DFT results

We ran optB86b-vdW on a bilayer of MoSSe (Se-Mo-S from the bottom) on MoSSe (S-Mo-Se from the bottom) midway between AbA BcB and AbA CaC stacking (-4% in-plane biaxial strain, sites labeled bottom to top, uppercase for anions and lowercase for cations) (remark: not checked against measurements; sensitive to the choice of valence shells) and found that its relative energy with respect to AbA BcB stacking is 11.83 meV per unit cell and its perpendicular distance between facing atomic planes of neighbouring layers is 3.396 Å.
When a bilayer of H-MoSeTe (Se-Mo-Te from the bottom) on H-MoSeTe (Te-Mo-Se from the bottom) in AbA AbA stacking (stacking written from the bottom layer up, anion sites capitalized) is calculated with DFT (LDA) (remark: not checked against measurements), the relative energy with respect to AbA BcB stacking is 92.11 meV per unit cell and the perpendicular distance between facing atomic planes of neighbouring layers is 3.755 Å.